Calculated properties

DFT-PBEsol predicts that N diffusion along the coincidence-site-lattice interface between Cu(111) and β-Si₃N₄(0001) (9:1 surface unit cells, twist angle 0°, in-plane strain in Si₃N₄ of -0.3% and -0.3%) (remark: the same calculation in r2SCAN missed its lab check; an idealized interface) has a Q ∥ [1̄01] (incl. any defect formation) of 2.28 eV, a Q ∥ [12̄1] (incl. any defect formation) of 2.28 eV, an activation energy in the easiest direction minus the bulk value of 1.20 eV and a ΔQ + E_seg for the direction of lowest activation energy, with ΔQ = Qgb − Q_bulk of -0.53 eV. RPBE gives Zn diffusion along the Σ17 (410)[001] symmetric tilt grain boundary in fcc Cu (remark: the same calculation in r2SCAN missed its lab check) a Q ∥ [001] (incl. any defect formation) of 0.60 eV and a Q ∥ [14̄0] (incl. any defect formation) of 1.13 eV. DFT-r2SCAN predicts that Ga diffusion along the Σ7 (21-30)[0001] symmetric tilt grain boundary in hcp Ru (remark: this method missed its lab check) has a Q ∥ [45̄10] (incl. any defect formation) of 3.40 eV. DFT-PBEsol predicts that O diffusion along the coincidence interface of Cu(111) with Al-terminated wurtzite AlN(0001) (13:9 surface unit cells, twist angle 13.9°, in-plane strain in AlN of -2.2% and -2.2%) (remark: the same calculation in r2SCAN missed its lab check; an idealized interface) has a Q ∥ [1̄01] (incl. any defect formation) of 0.69 eV, a Q ∥ [12̄1] (incl. any defect formation) of 0.69 eV, an activation energy in the easiest direction minus the bulk value of 0.11 eV and a ΔQ + E_seg for the direction of lowest activation energy, with ΔQ = Qgb − Q_bulk of -2.39 eV. DFT-r2SCAN predicts that Cl diffusion along the coincidence interface of Mo(110) with bcc Ta(110) (CSL-type match of 9:8 surface cells, in-plane rotation 19.5°, Ta strain 1.1% and 1.1%) (remark: this method missed its lab check; an idealized interface; metastable, as the host can rebuild around the defect; the defect probably lies lower away from the interface; an atom of the conductor has entered the other material) has a Q ∥ [1̄11] (incl. any defect formation) of 3.74 eV, a Q ∥ [11̄2] (incl. any defect formation) of 3.74 eV, an activation energy in the easiest direction minus the bulk value of 0.67 eV and a ΔQ + E_seg for the direction of lowest activation energy, with ΔQ = Qgb − Q_bulk of -1.17 eV. RPBE predicts that F diffusion along the coincidence-site-lattice interface between Rh(111) and β-Si₃N₄(0001) (25:3 surface unit cells, twist angle 30°, in-plane strain in Si₃N₄ of 2% and 2%) (remark: the same calculation in r2SCAN missed its lab check; an idealized interface; metastable, as the host can rebuild around the defect) has a Q ∥ [1̄01] (incl. any defect formation) of 2.11 eV, a Q ∥ [12̄1] (incl. any defect formation) of 2.11 eV, an activation energy in the easiest direction minus the bulk value of -0.21 eV and a ΔQ + E_seg for the direction of lowest activation energy, with ΔQ = Qgb − Q_bulk of -3.40 eV. DFT-PBEsol predicts that Ru lattice diffusion in face-centred cubic Rh (remark: the same calculation in r2SCAN missed its lab check; not relaxed in its magnetic state) has a Qd, including any defect formation of 4.44 eV. DFT-PBEsol gives Ga diffusion along the Rh(111)/O-terminated α-quartz SiO₂(0001) coincidence interface (13:4 surface unit cells, twist angle 13.9°, in-plane strain in SiO₂ of -1.5% and -1.5%) (remark: the same calculation in r2SCAN missed its lab check; an idealized interface) a Q ∥ [1̄01] (incl. any defect formation) of 2.00 eV, a Q ∥ [12̄1] (incl. any defect formation) of 2.00 eV, an activation energy in the easiest direction minus the bulk value of -1.71 eV and a ΔQ + E_seg for the direction of lowest activation energy, with ΔQ = Qgb − Q_bulk of -2.54 eV. DFT-PBEsol gives migration of Cl along a Σ3 [11̄0](112) symmetric tilt grain boundary in fcc-Ir (remark: the same calculation in r2SCAN missed its lab check) a Q ∥ [11̄0] (incl. any defect formation) of 2.81 eV, a Q ∥ [111̄] (incl. any defect formation) of 3.08 eV, an activation energy in the easiest direction minus the bulk value of -0.66 eV and a ΔQ + E_seg for the direction of lowest activation energy, with ΔQ = Qgb − Q_bulk of -2.27 eV. r2SCAN+rVV10 gives O diffusion along the coincidence interface of Cu(111) with two sheets of graphene (supercell with 12:13 surface unit cells, rotation angle 16.1°, in-plane strains in graphene of -1.5% and -1.5%) (remark: the same calculation in r2SCAN missed its lab check; an idealized interface) a Q ∥ [1̄01] (incl. any defect formation) of 0.39 eV, a Q ∥ [12̄1] (incl. any defect formation) of 0.39 eV, an activation energy in the easiest direction minus the bulk value of -0.24 eV and a ΔQ + E_seg for the direction of lowest activation energy, with ΔQ = Qgb − Q_bulk of -1.97 eV. DFT-r2SCAN predicts that Zn diffusion along the bcc Mo Σ5[001](310) STGB (remark: this method missed its lab check) has a Q ∥ [001] (incl. any defect formation) of 2.47 eV, a Q ∥ [13̄0] (incl. any defect formation) of 2.47 eV, an activation energy in the easiest direction minus the bulk value of -1.88 eV and a ΔQ + E_seg for the direction of lowest activation energy, with ΔQ = Qgb − Q_bulk of -2.24 eV. RPBE predicts that Ti diffusion along the coincidence interface of Cu(111) with Ru(0001) (matched at 13:12 surface cells, rotated by 16.1°, Ru strained by -2.7% and -2.7%) (remark: the same calculation in r2SCAN missed its lab check; an idealized interface) has a Q ∥ [1̄01] (incl. any defect formation) of 1.47 eV, a Q ∥ [12̄1] (incl. any defect formation) of 1.47 eV, an activation energy in the easiest direction minus the bulk value of -0.15 eV and a ΔQ + E_seg for the direction of lowest activation energy, with ΔQ = Qgb − Q_bulk of -1.12 eV. DFT-r2SCAN predicts that Mn diffusion along the coincidence interface of Cu(111) with C-terminated 3C-SiC(-1-1-1) (matched at 13:9 surface cells, rotated by 13.9°, SiC strained by -1.4% and -1.4%) (remark: this method missed its lab check; an idealized interface) has a Q ∥ [1̄01] (incl. any defect formation) of 1.24 eV, a Q ∥ [12̄1] (incl. any defect formation) of 1.24 eV, an activation energy in the easiest direction minus the bulk value of -0.65 eV and a ΔQ + E_seg for the direction of lowest activation energy, with ΔQ = Qgb − Q_bulk of -1.37 eV. DFT-PBEsol gives Ti diffusion along the Σ19 (331)[1-10] symmetric tilt grain boundary in fcc Al (remark: the same calculation in r2SCAN missed its lab check) a Q ∥ [11̄0] (incl. any defect formation) of 1.15 eV, a Q ∥ [116̄] (incl. any defect formation) of 1.53 eV, an activation energy in the easiest direction minus the bulk value of -1.11 eV and a ΔQ + E_seg for the direction of lowest activation energy, with ΔQ = Qgb − Q_bulk of -1.15 eV. DFT-r2SCAN gives oxygen diffusion in bulk body-centered cubic tungsten (remark: this method missed its lab check) a Qd, including any defect formation of 0.17 eV. DFT-r2SCAN gives N diffusion in bulk hcp Ti (remark: this method missed its lab check) a Qd, including any defect formation of 2.50 eV. DFT-r2SCAN predicts that O diffusion along the Ru(0001)/Ti-terminated TiN(111) coincidence interface (16:13 surface unit cells, twist angle 13.9°, in-plane strain in TiN of 0.3% and 0.3%) (remark: this method missed its lab check; an idealized interface) has a Q ∥ [21̄1̄0] (incl. any defect formation) of 1.75 eV, a Q ∥ [011̄0] (incl. any defect formation) of 1.75 eV, an activation energy in the easiest direction minus the bulk value of 0.61 eV and a ΔQ + E_seg for the direction of lowest activation energy, with ΔQ = Qgb − Q_bulk of -3.13 eV. RPBE gives Pt diffusion along the coincident-site Rh(111)/Al₂O₃(0001) heterointerface (Al-terminated α-Al₂O₃) (3:1 surface unit cells, twist angle 30°, in-plane strain in Al₂O₃ of -2.2% and -2.2%) (remark: the same calculation in r2SCAN missed its lab check; an idealized interface; the cell's two interfaces act on each other across the thin layer) a Q ∥ [1̄01] (incl. any defect formation) of 2.33 eV, a Q ∥ [12̄1] (incl. any defect formation) of 2.33 eV, an activation energy in the easiest direction minus the bulk value of -1.02 eV and a ΔQ + E_seg for the direction of lowest activation energy, with ΔQ = Qgb − Q_bulk of -1.04 eV. r2SCAN+rVV10 gives O diffusion along the coincidence interface of Mo(110) with two sheets of graphene (matched at 16:22 surface cells, rotated by 6.2°, graphene strained by -0.1% and -2.6%) (remark: the same calculation in r2SCAN missed its lab check; an idealized interface) a Q ∥ [1̄11] (incl. any defect formation) of 1.79 eV and a Q ∥ [11̄2] (incl. any defect formation) of 1.79 eV. DFT-PBEsol gives Ag diffusion along the coincidence interface of Cu(111) with Ta-terminated trigonal Ta2N(0001) (13:9 surface unit cells, twist angle 13.9°, in-plane strain in Ta₂N of -1.2% and -1.2%) (remark: the same calculation in r2SCAN missed its lab check; an idealized interface) a Q ∥ [1̄01] (incl. any defect formation) of 1.78 eV, a Q ∥ [12̄1] (incl. any defect formation) of 1.78 eV, an activation energy in the easiest direction minus the bulk value of -0.14 eV and a ΔQ + E_seg for the direction of lowest activation energy, with ΔQ = Qgb − Q_bulk of -0.35 eV. DFT-r2SCAN gives Cl diffusion along the coincidence interface of Ru(0001) with Si-terminated 3C-SiC(111) (matched at 4:3 surface cells, rotated by 30°, SiC strained by 1.4% and 1.4%) (remark: this method missed its lab check; an idealized interface) a Q ∥ [21̄1̄0] (incl. any defect formation) of 3.13 eV, a Q ∥ [011̄0] (incl. any defect formation) of 3.13 eV, an activation energy in the easiest direction minus the bulk value of -0.87 eV and a ΔQ + E_seg for the direction of lowest activation energy, with ΔQ = Qgb − Q_bulk of -2.88 eV. RPBE gives B diffusion along the coincidence-site-lattice interface between Mo(110) and β-Si₃N₄(0001) (15:2 surface unit cells, twist angle 19.5°, in-plane strain in Si₃N₄ of 3.6% and 1.5%) (remark: the same calculation in r2SCAN missed its lab check; an idealized interface; some host atoms leave their sites in the lowest form) a Q ∥ [1̄11] (incl. any defect formation) of 2.09 eV, a Q ∥ [11̄2] (incl. any defect formation) of 1.80 eV, an activation energy in the easiest direction minus the bulk value of 0.60 eV and a ΔQ + E_seg for the direction of lowest activation energy, with ΔQ = Qgb − Q_bulk of -1.40 eV. DFT-PBEsol gives Cl grain-boundary diffusion in fcc Ag along the Σ5 (210)[001] symmetric tilt boundary (remark: the same calculation in r2SCAN missed its lab check) a Q ∥ [001] (incl. any defect formation) of 0.58 eV and a Q ∥ [12̄0] (incl. any defect formation) of 0.75 eV. DFT-r2SCAN gives diffusive transport of boron along the Rh(111)/TiN(111) coincidence interface (TiN terminated by N) (16:13 surface unit cells, twist angle 13.9°, in-plane strain in TiN of -0.4% and -0.4%) (remark: this method missed its lab check; an idealized interface) a Q ∥ [1̄01] (incl. any defect formation) of 1.24 eV, a Q ∥ [12̄1] (incl. any defect formation) of 1.24 eV, an activation energy in the easiest direction minus the bulk value of -0.92 eV and a ΔQ + E_seg for the direction of lowest activation energy, with ΔQ = Qgb − Q_bulk of -1.08 eV.